Computed values

* gaseous CH2F2, name: difluoromethane: ωB97M-V//ωB97X-D3(BJ) change in the cation's energy on relaxing from the neutral's geometry -0.56 eV
* gaseous IrCp(CO)(PH3), name: carbonyl(cyclopentadienyl)(phosphine)iridium: ωB97M-V//ωB97X-D3(BJ) change in the cation's energy on relaxing from the neutral's geometry -0.32 eV